DFT results

Within DFT-PBEsol, Cd2Si2PAs3 in C2, No. 5 (remark: doubtful) is found to have a mean electronic relative permittivity of 12.96 and a long-wavelength refractive index (mean over directions) of 3.601.

Within HISS, VZnAgO4 in I-4, No. 82 is found to have a bulk modulus of 62 GPa.

RhTa in P21/m, No. 11 was studied in DFT-PBEsol (remark: without LO-TO splitting), where its highest zone-center phonon equals 212 cm⁻¹.

Within DFT (r2SCAN), AgMgCl3 in R-3, No. 148 (+4.5% biaxial strain in the (0001) plane) (remark: without LO-TO splitting) is found to have a highest zone-center phonon of 265 cm⁻¹.